tetragonal SrAg2Si2 (space group I4/mmm, no. 139) was studied in r2SCAN meta-GGA (remark: not checked against measurements), where its a-axis Drude plasma energy squared equals 25.1 eV² and its (ħω_p,c)² equals 35.9 eV².
hexagonal Zr4Al3 (space group P6/mmm, no. 191) was studied in r2SCAN+SOC (remark: not checked against measurements), where its a-axis Drude plasma energy squared equals 10.9 eV² and its (ħω_p,c)² equals 24.7 eV².
tetragonal Cu2As (space group P4/nmm, no. 129) was studied in RPBE (remark: not checked against measurements), where its a-axis Drude plasma energy squared equals 40.0 eV² and its (ħω_p,c)² equals 28.1 eV².
Within r2SCAN+SOC, LiRuGa2 (space group Fm-3m) (remark: not checked against measurements) is found to have a squared Drude plasma energy of 44.3 eV².
V3B2 (space group P4/mbm) was studied in r2SCAN meta-GGA (remark: not checked against measurements), where its a-axis Drude plasma energy squared equals 13.4 eV² and its (ħω_p,c)² equals 23.2 eV².
Within GGA-PBEsol, A15 Mo3Ge (space group Pm-3n) (remark: not checked against measurements) is found to have a squared Drude plasma energy of 32.5 eV².
Within RPBE, tetragonal YNi2Ge2 (space group I4/mmm, no. 139) (remark: not checked against measurements) is found to have an a-axis Drude plasma energy squared of 17.2 eV² and a (ħω_p,c)² of 29.2 eV².
Within GGA-PBEsol, D022-TiGa3 (remark: not checked against measurements) is found to have an a-axis Drude plasma energy squared of 23.2 eV² and a (ħω_p,c)² of 18.7 eV².
Within r2SCAN+SOC, AlB2-type TaB2 (remark: not checked against measurements) is found to have an a-axis Drude plasma energy squared of 79.1 eV² and a (ħω_p,c)² of 89.6 eV².
Within RPBE, CrB-type NiB (remark: not checked against measurements) is found to have an a-axis Drude plasma energy squared of 15.9 eV², a square of the intraband plasma energy along the b axis of 23.3 eV² and a (ħω_p,c)² of 27.6 eV².
cubic Pb (space group Fm-3m, no. 225) was studied in GGA-PBEsol (remark: not checked against measurements; the lattice has imaginary phonons at 295 K in one or more functionals), where its squared Drude plasma energy equals 90.5 eV².
alpha-Ti3AlC2 was studied in RPBE (remark: not checked against measurements), where its a-axis Drude plasma energy squared equals 14.0 eV² and its (ħω_p,c)² equals 2.44 eV².
Within GGA-PBEsol, orthorhombic MoPt (space group Pmma, no. 51) (remark: not checked against measurements) is found to have an a-axis Drude plasma energy squared of 28.7 eV², a square of the intraband plasma energy along the b axis of 36.3 eV² and a (ħω_p,c)² of 13.6 eV².
Within r2SCAN+SOC, Pd2In3 (space group P-3m1) (remark: not checked against measurements) is found to have an a-axis Drude plasma energy squared of 38.1 eV² and a (ħω_p,c)² of 23.4 eV².
Li2PdIn (space group F-43m) was studied in GGA-PBEsol (remark: not checked against measurements), where its squared Drude plasma energy equals 52.1 eV².
hexagonal Ru2B3 (space group P63/mmc, no. 194) was studied in r2SCAN+SOC (remark: not checked against measurements), where its a-axis Drude plasma energy squared equals 26.7 eV² and its (ħω_p,c)² equals 18.1 eV².